Computed values

Sc3Zr in P4/mmm, (110) surface, 9.0 Å film / LDA / calculated band gap: 0.0 eV
PdNi4, (110) slab, about 8 Å thick ({210} on the underlying cubic axes), with Pt for the outermost Ni / HSEsol / magnetic moment: 0.7 μB/atom
TiCr3CuTe8 in R3m / HSE / magnetic moment: 0.6 μB/atom
PuB2C in #166 / HSE / density of states within about 0.4 eV of the Fermi level: 0.283 states/eV per atom / spin polarisation near the Fermi level: 41.84 % / largest spin moment on one atom: 4.476 μB
Mn3InGaAl in #6 / LDA / density of states within about 0.4 eV of the Fermi level: 0.695 states/eV per atom / spin polarisation near the Fermi level: -36.23 % / largest spin moment on one atom: 2.700 μB
NiCu2Al in I-4m2, neutral Al-on-Ni antisite, 32-atom cell, from the pure elements / r²SCAN / formation energy: 0.4 eV
SrTl2O2 in R-3m, Hg substituting for Tl, 1 in 14 / SCAN0 / calculated gap between filled and empty levels: 1.866 eV / net spin moment of the cell: 1 μB / largest spin moment on one atom: 0.288 μB
Ba2Ca2MnCoN4 in #8 / r²SCAN / largest spin moment on one atom: 1.914 μB
GaAl5As3Sb3 in #25, Te substituting for Sb (site 3 of 3), 1 in 6 / r²SCAN / lattice constant a: 4.185 Å / lattice constant b: 4.190 Å / lattice constant c: 17.86 Å / mean distance from the doped site to its 4 nearest neighbours: 2.725 Å / change in volume per atom: 0.571 %
Mg2Cd4Y3Ag3 in #44 / r²SCAN / formation energy: -0.3 eV/atom
wurtzite InN, Cl substituting for N, 1 in 18 / HSE (remark: doubtful: it includes the strain energy of another functional's geometry) / substitution energy: 1.1 eV
MnCo3B2 in #42 / r²SCAN / density of states within about 0.4 eV of the Fermi level: 0.555 states/eV per atom / spin polarisation near the Fermi level: -20.57 % / largest spin moment on one atom: 3.001 μB